ZrCu4Al8 [I4/mmm] was studied in rVV10, where its formation energy from the elements equals -0.25 eV per atom.
rhombohedral TaMoS₂Se₂ [R3m] was studied in optB88-vdW (remark: doubtful: it includes the strain energy of another functional's geometry), where its formation energy from the elements equals -1.01 eV per atom.
monoclinic Hf₂TaSe₆ [C2/m] was studied in r2SCAN+D3(BJ) (remark: doubtful: it includes the strain energy of another functional's geometry), where its formation energy from the elements equals -1.31 eV per atom.
Zr6GeBi2 [P-62c] was studied in TM (remark: doubtful: it includes the strain energy of another functional's geometry), where its formation energy from the elements equals -0.50 eV per atom.
Within HSE06 hybrid DFT, cubic LiNbIrTl [F4̄3m] is found to have a formation energy from the elements of -0.32 eV per atom.
Within r2SCAN meta-GGA, hexagonal Nb₃Ir₃Ge₂Si [P6̄2m] (remark: doubtful: it includes the strain energy of another functional's geometry) is found to have a formation energy from the elements of -0.62 eV per atom.
orthorhombic Y₃Ni₄As₄ [Immm] was studied in r2SCAN+rVV10, where its formation energy from the elements equals -1.05 eV per atom.
monoclinic Rb₂K₂AgAuP₂ [Pm] was studied in PET-MAD-S 1.6 (machine-learned potential), where its formation energy from the elements equals -0.51 eV per atom.
C6H4BClF3PO2 [C2/c] was studied in SevenNet-0+D3(BJ) (machine-learned potential), where its formation energy from the elements equals -0.73 eV per atom.
tetragonal RuPt₈ [I4/mmm] was studied in DFT-LDA (remark: doubtful: it includes the strain energy of another functional's geometry), where its formation energy from the elements equals 0.03 eV per atom.
Within MS-B86bl, orthorhombic LaLuSi₂ [Amm2] (remark: doubtful: it includes the strain energy of another functional's geometry) is found to have a formation energy from the elements of -0.68 eV per atom.
Within mBEEF, tetragonal Ta₅Pd₂ [I4/mmm] (remark: doubtful: it includes the strain energy of another functional's geometry) is found to have a formation energy from the elements of -0.22 eV per atom.
Within r2SCAN meta-GGA, cubic NbMoCo₄ [F4̄3m] is found to have a formation energy from the elements of 0.12 eV per atom.
cubic SrPtGa [P2₁3] was studied in DFT (PBEsol), where its formation energy from the elements equals -0.79 eV per atom.
tetragonal CaTi₂In₄ [I4/mmm] was studied in r2SCAN+rVV10, where its formation energy from the elements equals -0.35 eV per atom.
trigonal Al₄TeSe₂S [P3m1] was studied in rev-vdW-DF2, where its formation energy from the elements equals -0.67 eV per atom.